Computed values

Rh4AuMg3 (space group #141), external pressure of 7.5 GPa | DFT (LDA) | electronic density of states near the Fermi level (within about 0.4 eV) 0.823 states/eV per atom
InGaAs2 (space group Imma) | DFT-r2SCAN | electronic density of states near the Fermi level (within about 0.4 eV) 0.520 states/eV per atom | ΔE relative to the P4/mmm configuration -14.99 meV atom⁻¹
Y2Cu3RhB4C2 (space group C222) | TM | electronic density of states near the Fermi level (within about 0.4 eV) 0.379 states/eV per atom
TaAlRu (space group #51) | r²SCAN+D3(BJ)-ATM | electronic density of states near the Fermi level (within about 0.4 eV) 0.578 states/eV per atom
ordered NiAl0.5In0.5 (space group #51), sheared by +2.4% between the [010] and [100] axes | DFT-PBEsol | electronic density of states near the Fermi level (within about 0.4 eV) 0.471 states/eV per atom | strain-induced change in total energy 1.383 meV atom⁻¹ | shear stress 1.233 GPa
WPtGe (space group #62), same cell size and shape as TiPtGe | DFT-HSE06 | electronic density of states near the Fermi level (within about 0.4 eV) 0.362 states/eV per atom
Ca2CoAu3 (space group #12) | DFT-HSE06 | electronic density of states near the Fermi level (within about 0.4 eV) 0.380 states/eV per atom | highest spin magnetic moment among all atomic sites 2.058 Bohr magnetons
Ni5Si (space group #59), ferromagnetic order | DFT-r2SCAN | electronic density of states near the Fermi level (within about 0.4 eV) 0.902 states/eV per atom | DOS spin polarization near EF -38.00 % | highest spin magnetic moment among all atomic sites 0.447 Bohr magnetons
ordered MoPtS2.5Te1.5 (space group #156) | optB88-vdW | electronic density of states near the Fermi level (within about 0.4 eV) 0.459 states/eV per atom
ordered TiW0.5Mo0.5Co4 (space group #156), sheared by +1.8% between the [0001] and [1-100] axes | DFT-PBEsol | electronic density of states near the Fermi level (within about 0.4 eV) 1.428 states/eV per atom | DOS spin polarization near EF -12.04 % | highest spin magnetic moment among all atomic sites 0.785 Bohr magnetons | strain-induced change in total energy 1.055 meV atom⁻¹ | shear stress 1.570 GPa
Ti6O (space group #163), +2% (0001) biaxial strain | DFT-r2SCAN | electronic density of states near the Fermi level (within about 0.4 eV) 0.783 states/eV per atom | strain-induced change in total energy 10.53 meV atom⁻¹ | direction-averaged in-plane stress σip (positive for tension) 5.469 GPa
Pu2InSi (space group #123) | BEEF-vdW (remark: not the ground state) | electronic density of states near the Fermi level (within about 0.4 eV) 2.412 states/eV per atom | highest spin magnetic moment among all atomic sites 5.493 Bohr magnetons
Pd5Sn (space group #59) | DFT-r2SCAN | electronic density of states near the Fermi level (within about 0.4 eV) 0.688 states/eV per atom | Voigt–Reuss–Hill shear modulus 48.50 GPa | Young's modulus (Voigt–Reuss–Hill average) 133.1 GPa | Hill-averaged Poisson ratio 0.372 | longitudinal wave velocity of the polycrystalline aggregate 4.547 km/s | transverse sound velocity vt of the polycrystalline aggregate 2.050 km/s
Ge3Sn8C (space group #156) | DFT-PBEsol | electronic density of states near the Fermi level (within about 0.4 eV) 0.188 states/eV per atom
RhIn3 (space group #136), external pressure of 6 GPa | DFT (LDA) | electronic density of states near the Fermi level (within about 0.4 eV) 0.290 states/eV per atom
ScIn2S4 (space group #74) | DFT (LDA) | electronic density of states near the Fermi level (within about 0.4 eV) 0.399 states/eV per atom
Ta7Pt6 (space group #166), under uniaxial strain of -1.5% in the [11-20] direction, other dimensions fixed | DFT-HSE06 | electronic density of states near the Fermi level (within about 0.4 eV) 0.490 states/eV per atom
Fe3CoPt4Ni4 (space group Pmm2), +3.6% shear strain between [001] and [100] | DFT-PBEsol | electronic density of states near the Fermi level (within about 0.4 eV) 0.910 states/eV per atom | DOS spin polarization near EF -50.69 % | highest spin magnetic moment among all atomic sites 2.978 Bohr magnetons | strain-induced change in total energy 7.020 meV atom⁻¹ | shear stress 5.027 GPa
Li2MgNi3H9 (space group P-3m1), +3% biaxial strain in the (0001) plane | N12-SX | electronic density of states near the Fermi level (within about 0.4 eV) 0.114 states/eV per atom
LiNi2 (space group #74) | DFT-r2SCAN | electronic density of states near the Fermi level (within about 0.4 eV) 0.728 states/eV per atom | DOS spin polarization near EF -62.77 % | highest spin magnetic moment among all atomic sites 0.632 Bohr magnetons
Pd4In3 (space group #148), under uniaxial strain of +2.25% in the [1-100] direction, other dimensions fixed | DFT-PBEsol | electronic density of states near the Fermi level (within about 0.4 eV) 0.371 states/eV per atom | strain-induced change in total energy 4.659 meV atom⁻¹ | uniaxial stress (+ tensile, − compressive) 3.699 GPa
ZrMnRh2 (space group #123) | DFT (LDA) | electronic density of states near the Fermi level (within about 0.4 eV) 0.672 states/eV per atom | highest spin magnetic moment among all atomic sites 3.449 Bohr magnetons
LaY2O4 (space group #63) | DFT-r2SCAN (remark: doubtful: the average over energy may be far from the value at the Fermi level itself, and can even change the other way) | electronic density of states near the Fermi level (within about 0.4 eV) 0.218 states/eV per atom
Ti3NbAl8 (space group #8), ε_[010] = +1%, uniaxial | DFT-PBEsol | electronic density of states near the Fermi level (within about 0.4 eV) 0.451 states/eV per atom | strain-induced change in total energy 0.713 meV atom⁻¹ | uniaxial stress (+ tensile, − compressive) 1.640 GPa